When Ba₂YTi₃O₈ in P4/mmm, #123 is calculated with r2SCAN+U, the electric field gradient Vzz at Ba is 4.96 ×10²¹ V/m², the η of the EFG at Ba is 0.00, the Ba NQCC (absolute value) is 28.3 MHz, the highest-frequency Ba NQR line is 14.2 MHz, the electric field gradient Vzz at Y is 3.10 ×10²¹ V/m² and the η of the EFG at Y is 0.00. We ran r2SCAN+rVV10 on C₃H₉NO₃S in P2₁2₁2₁, #19 and found that its electric field gradient Vzz at N is 2.43 ×10²¹ V/m², its η of the EFG at N is 0.87, its N NQCC (absolute value) is 1.20 MHz, its highest-frequency N NQR line is 1.16 MHz, its electric field gradient Vzz at S is 1.13 ×10²¹ V/m² and its η of the EFG at S is 0.69. We ran r2SCAN on Sr₃Ga₃Ge₂TaO₁₄ in P321, #150 and found that its modulus of rigidity is 47.4 GPa, its modulus of elasticity in tension is 123 GPa, its Poisson's coefficient ν is 0.30, its ρ is 5.43 g/cm^3, its inverse volume compressibility is 101 GPa and its elastic anisotropy (universal index) is 0.17. We ran r2SCAN on HfTi₂InN in P4/mmm, #123 and found that its logarithmic volume derivative of the magnetic moment is 3.53 and its inverse volume compressibility is 156 GPa. We ran r2SCAN on PdAgZn₄ in C2/m, #12 and found that its 44 component of the elastic stiffness tensor in Voigt notation is 69.8 GPa, its 55 component of the elastic stiffness tensor in Voigt notation is 48.6 GPa, its 66 component of the elastic stiffness tensor in Voigt notation is 76.3 GPa, its 15 component of the elastic stiffness tensor in Voigt notation is -17.3 GPa, its 25 component of the elastic stiffness tensor in Voigt notation is -2.8 GPa and its 35 component of the elastic stiffness tensor in Voigt notation is 22.4 GPa. We ran r2SCAN+rVV10 on SnGe₂S₆ in C2/c, #15 and found that its pressure coefficient of the band gap dE_g/dP is -18.4 meV/GPa, its computed band gap volume deformation potential is 0.46 eV, its computed slope of the minimum direct gap vs. ln(V/V0) is 1.31 eV and its inverse volume compressibility is 24.9 GPa. We ran r2SCAN on Li2Ti2Ir2GaSi in P-4m2 and found that its ρλ product along the least favorable axis is 15.6 ×10⁻¹⁶ Ω m² and its spin polarization of the current is -22 %. When La2Te4SeS in Amm2 is calculated with r2SCAN+rVV10, the 44 component of the elastic stiffness tensor in Voigt notation is 15.8 GPa, the 55 component of the elastic stiffness tensor in Voigt notation is 15.3 GPa and the 66 component of the elastic stiffness tensor in Voigt notation is 53.5 GPa. We ran r2SCAN on Ca₅PtGa₂ in I4/mcm, #140 and found that its plasma energy ħω_p is 2.43 eV, its RMS Fermi velocity is 3.12 ×10⁵ m/s, its ρλ is 27.8 ×10⁻¹⁶ Ω m², its lowest Drude plasma frequency is 2.11 eV, its highest plasma frequency ωp in any direction is 2.57 eV and its ρλ product along the best axis is 25.0 ×10⁻¹⁶ Ω m². When Cs₂CeF₆ in P3̄m1, #164 is calculated with r2SCAN shifted to the HSE06 gap, the ordinary-ray index of refraction at a wavelength of 589 nm is 1.56 and the RI at 589 nm (along c) is 1.53. We ran r2SCAN on Ga₄Sn in I4/mmm, #139 and found that its N(EF) including spin-orbit coupling is 0.37 per eV per atom. When Rb₃MgH₅ in I4/mcm, #140 is calculated with r2SCAN, the modulus of rigidity is 10.2 GPa, the modulus of elasticity in tension is 24.7 GPa, the Poisson's coefficient ν is 0.21, the ρ is 2.48 g/cm^3, the inverse volume compressibility is 14.0 GPa and the elastic anisotropy (universal index) is 0.16. When Mg₃Rh₂Ga₄ in C2/m, #12 is calculated with r2SCAN, the ρλ product along the least favorable axis is 18.5 ×10⁻¹⁶ Ω m². We ran r2SCAN on La2Pd4AuSi3 in P-4m2 and found that its absorptive part of the interband relative permittivity at 0.5 eV is 77, its absorptive part of the interband relative permittivity at 0.75 eV is 49, its absorptive part of the interband relative permittivity at 1 eV is 28, its absorptive part of the interband relative permittivity at 1.25 eV is 22, its absorptive part of the interband relative permittivity at 1.5 eV is 15 and its absorptive part of the interband relative permittivity at 2 eV is 13. When Li₂AgAsSe₄ in I4̄, #82 is calculated with r2SCAN+rVV10, the Bader partial charge averaged over Li sites is 0.88 e, the Bader partial charge averaged over Ag sites is 0.31 e, the Bader partial charge averaged over As sites is 0.70 e and the Bader partial charge averaged over Se sites is -0.70 e. We ran r2SCAN on LaMgAl in Imma and found that its minimum Mg–Mg interatomic distance is 2.93 Å, its nearest-neighbour bond length d(Mg–Al) is 2.97 Å and its nearest-neighbour bond length d(La–Al) is 3.37 Å.